DFT results

- LaPdPb in P-62m, (10-10) surface, 6.7 Å film: DFT (PBEsol) surface formation energy 1.13 J/m^2
- FrZnAs in P-6m2, (11-20) surface, 8.5 Å film: PET-MAD-S 1.6 (machine-learned potential) surface formation energy 0.32 J/m^2
- HfPt7 in I4/mmm, (100) surface, 3.9 Å film: r²SCAN+SOC (remark: doubtful: it includes the strain energy of another functional's geometry) surface formation energy 2.20 J/m^2
- (10-10) AlCo4W surface in P-3m1, thickness t = 8.0 Å: DFT (r2SCAN) surface formation energy 2.37 J/m^2
- (100) Ni2LaSbN surface in Cmcm, thickness t = 3.8 Å: r²SCAN+rVV10 surface formation energy 1.29 J/m^2
- Sc2MoO6 in P42/mnm, (001) surface, 4.6 Å film: DFT (PBEsol) surface formation energy 1.57 J/m^2
- (100) SnNi2Ti2 surface in P4_2/mnm, thickness t = 13.5 Å: GAM (remark: doubtful: it includes the strain energy of another functional's geometry) surface formation energy 2.18 J/m^2
- (100) GaInPSb surface in Pmm2, thickness t = 18.9 Å: rev-vdW-DF2 (remark: doubtful: it includes the strain energy of another functional's geometry) surface formation energy 0.41 J/m^2
- (001) Sc3GeTe2 surface in Fddd, thickness t = 18.0 Å: vdW-DF2 (remark: doubtful: it includes the strain energy of another functional's geometry) surface formation energy 1.15 J/m^2
- (010) Ba2SiO2S2 surface in P2_1/m, thickness t = 12.1 Å: DFT (r2SCAN) surface formation energy 0.51 J/m^2
- (010) MnLiF4 surface in P2_1/c, thickness t = 4.6 Å: SevenNet-l3i5 (machine-learned potential) surface formation energy 0.32 J/m^2
- Rh2ZnB in Cmcm, (110) surface, 8.4 Å film: PET-OMat-S (machine-learned potential) surface formation energy 1.81 J/m^2
- (101) Cu2PSe4 surface in I-42m, thickness t = 14.5 Å: HISS (remark: doubtful: it includes the strain energy of another functional's geometry) surface formation energy 0.20 J/m^2
- (11-20) NaHS surface in R3m, thickness t = 11.1 Å: DFT (PBEsol) surface formation energy 0.27 J/m^2
- Mg3SnSe4 in I-42m, (100) surface, 9.2 Å film: PET-MAD-S 1.6 (machine-learned potential) surface formation energy 0.79 J/m^2
- (110) PtRh4Mg5 surface in P4/mmm, thickness t = 6.6 Å: hybrid DFT (HSE06) (remark: doubtful: it includes the strain energy of another functional's geometry) surface formation energy 1.68 J/m^2
- (110) GaCuY2 surface in P4/mmm, thickness t = 4.9 Å: DFT (PBEsol) surface formation energy 1.16 J/m^2
- TiIr2RhAl4 in R-3m, (11-20) surface, 4.3 Å film: DFT (PBEsol) (remark: not the ground state) surface formation energy 1.77 J/m^2
- (100) Ta4N5 surface in I4/m, thickness t = 13.6 Å: DFT (r2SCAN) surface formation energy 2.30 J/m^2
- MnPt7Si2 in I4/mmm, (100) surface, 5.9 Å film: HSE12s (remark: not the ground state; doubtful: it includes the strain energy of another functional's geometry) surface formation energy 1.87 J/m^2
- (001) RhNaF6 surface in Fm-3m, thickness t = 8.3 Å: SevenNet-l3i5 (machine-learned potential) surface formation energy 0.09 J/m^2
- (010) TiLi2O3 surface in C2/c, thickness t = 12.8 Å: rigid-ion Morse (force field) surface formation energy 2.11 J/m^2
- (100) TiK2F5 surface in Immm, thickness t = 6.0 Å: DFT (PBEsol) surface formation energy 0.45 J/m^2
- (11-20) ZnYAsO surface in R-3m, thickness t = 9.8 Å: SOGGA (remark: doubtful: it includes the strain energy of another functional's geometry) surface formation energy 0.89 J/m^2